| compound | symmetry | system | method | remark | surface energy [J m⁻²] | observed |
|---|---|---|---|---|---|---|
| rhombohedral HfZrCS (11-20) | R3m, no. 160 | 6.7 Å thick film | DFT-HSE06 | doubtful: it includes the strain energy of another functional's geometry | 2.48 | - |
| ScZrSnC | P63mc | (10-10) surface, 11.6 Å film | DFT-HSE06 | doubtful: it includes the strain energy of another functional's geometry | 2.13 | - |
| L21 ScAu2Al (110) | - | 6.9 Å thick film | DFT-PBEsol | - | 1.26 | - |
| tetragonal BaAg2Zn2 (100) | I4/mmm, no. 139 | 4.7 Å thick film | TM | doubtful: it includes the strain energy of another functional's geometry | 0.86 | - |
| hcp Au | P63/mmc | (11-20) surface, 4.3 Å film | HSE03 | doubtful: it includes the strain energy of another functional's geometry | 0.99 | Au (Fm-3m): mean surface energy 1.41 J/m² (at melting point, in vacuum, zero creep) |
| hexagonal MnAu3 (0001) | P63/mmc, no. 194 | 9.4 Å thick film | DFT-PBEsol | not the ground state | 1.15 | - |
| orthorhombic NiV2O6 (010) | Amm2, no. 38 | 5.3 Å thick film | r2SCAN+rVV10 | - | 0.58 | - |
| hexagonal Zr2NiP2 (11-20) | P63/mmc, no. 194 | 5.6 Å thick film | MACE-MPA-0 (machine-learned potential) | - | 1.80 | - |
| trigonal Zn2InSb2 (10-11) | P-3m1, no. 164 | 13.4 Å thick film | DFT-PBEsol | - | 0.37 | - |
| arsenopyrite-type IrN2 (010) | - | 7.3 Å thick film | DFT-HSE06 | doubtful: it includes the strain energy of another functional's geometry | 2.67 | - |
| tetragonal PtGaSi (100) | P4/nmm, no. 129 | 10.2 Å thick film | DFT-r2SCAN | - | 1.22 | - |
| tetragonal HfPt2Au (110) | P4/mmm, no. 123 | 4.9 Å thick film | DFT (LDA) | doubtful: it includes the strain energy of another functional's geometry | 1.61 | - |